{"formula": "SbAsP2", "sg": "P1", "case": "ultrathin sheet, 2-layer slab", "xc": "PBE+D3(BJ)", "average distance from each atom to its closest neighbor [angstrom]": 2.427, "z_max − z_min of the atomic positions [angstrom]": 8.224, "average spacing between adjacent layers [angstrom]": 5.501}
{"formula": "TaZrC2(10-10) surface", "sg": "R-3m", "case": "4.6 Å thick film", "xc": "PBEsol", "average distance from each atom to its closest neighbor [angstrom]": 2.089, "height difference between the highest and lowest nuclei in the film [angstrom]": 3.550, "smallest interatomic separation [angstrom]": 1.997}
{"formula": "NbNaS2(10-10) surface", "sg": "P63/mmc", "case": "14.8 Å thick film", "xc": "PBE", "average distance from each atom to its closest neighbor [angstrom]": 2.555, "height difference between the highest and lowest nuclei in the film [angstrom]": 13.82, "smallest interatomic separation [angstrom]": 2.448}
{"formula": "ordered Hf0.5Zr0.5O2(100) surface", "sg": "I-4m2", "case": "6.0 Å thick film", "xc": "PBE", "average distance from each atom to its closest neighbor [angstrom]": 1.998, "height difference between the highest and lowest nuclei in the film [angstrom]": 4.859, "smallest interatomic separation [angstrom]": 1.912}
{"formula": "ordered Hf0.5Zr0.5MoC2(010) surface", "sg": "C2/m", "case": "7.9 Å thick film", "xc": "PBEsol", "average distance from each atom to its closest neighbor [angstrom]": 2.101, "height difference between the highest and lowest nuclei in the film [angstrom]": 6.374, "smallest interatomic separation [angstrom]": 1.993}
{"formula": "Ga2PBi(11-20) surface", "sg": "R3m", "case": "4.2 Å thick film", "xc": "PBE", "average distance from each atom to its closest neighbor [angstrom]": 2.435, "height difference between the highest and lowest nuclei in the film [angstrom]": 3.172, "smallest interatomic separation [angstrom]": 2.327}
{"formula": "Td-WTe2", "case": "ultrathin sheet, 1L nanosheet", "xc": "PBE+D3(BJ)", "average distance from each atom to its closest neighbor [angstrom]": 2.748, "z_max − z_min of the atomic positions [angstrom]": 4.198, "cell length a [angstrom]": 3.453, "b-axis lattice constant [angstrom]": 6.264}
{"formula": "MgGeN2(11-20) surface", "sg": "P3m1", "case": "4.8 Å thick film", "xc": "PBEsol", "average distance from each atom to its closest neighbor [angstrom]": 1.847, "height difference between the highest and lowest nuclei in the film [angstrom]": 3.517, "smallest interatomic separation [angstrom]": 1.733}
{"formula": "VTiO4(010) surface", "sg": "Cmmm", "case": "9.9 Å thick film", "xc": "PBE", "average distance from each atom to its closest neighbor [angstrom]": 1.891, "height difference between the highest and lowest nuclei in the film [angstrom]": 8.945, "smallest interatomic separation [angstrom]": 1.794}
{"formula": "CuSe2", "sg": "Pnnm", "case": "(010) surface, 18.7 Å film", "xc": "PBE", "average distance from each atom to its closest neighbor [angstrom]": 2.434, "height difference between the highest and lowest nuclei in the film [angstrom]": 17.16, "smallest interatomic separation [angstrom]": 2.365}
{"formula": "Pd2GaSb", "case": "(100) film, about 7 Å thick (on the ordered crystal's own axes), with Pb for the outermost Sb", "xc": "PBEsol", "average distance from each atom to its closest neighbor [angstrom]": 2.533, "z_max − z_min of the atomic positions [angstrom]": 6.317, "d_NN between a substituted site and the rest of the film [angstrom]": 2.761}
{"formula": "CrPAs", "sg": "C2/m", "case": "(100) surface, 14.6 Å film", "xc": "PBEsol", "remark": "doubtful", "average distance from each atom to its closest neighbor [angstrom]": 2.345, "height difference between the highest and lowest nuclei in the film [angstrom]": 13.32, "smallest interatomic separation [angstrom]": 2.273}